wurtzite AlN doped with 8.33% La on the cation sites, (0001) film at +1% biaxial strain, one quasi-random Al44La4N48 cell, uniform polarization reversal through the layered hexagonal structure / PBEsol (remark: not checked against measurements) / switching barrier 344.4 meV per formula unit / energy of the reversed state relative to the start, with the dopants left in place 0.9 meV per formula unit / spontaneous polarization (half the charge switched along c) 121.2 μC/cm²
amorphous InGaZnO<sub>4</sub> quenched at 270 K/ps, O atom (bonded to 1 In, 1 Ga and 2 Zn at 1.98 to 2.15 Å), defect-free, quenched sample 6 / r2SCAN with semicore states (remark: such values missed their lab check; a learned potential made the glass) / quadrupole coupling C_Q of ¹⁷O -2.74 MHz
HBr/Ge(100) at a coverage of 4.7 HBr per nm², starting from the clean p(2×2) buckled-dimer surface, 1.28 nm² cell / HSE06//r2SCAN+rVV10 (remark: a rebuilt layer, which a real surface needn't reach; r2SCAN+rVV10 missed its lab check on level shifts) / highest occupied level of the slab's upper half (relative to vacuum) -6.13 eV / lowest unoccupied level of the slab's upper half (relative to vacuum) -4.29 eV
Mn migration in bulk Cu / RPBE (remark: the same calculation in r2SCAN missed its lab check) / activation energy including any defect formation 1.65 eV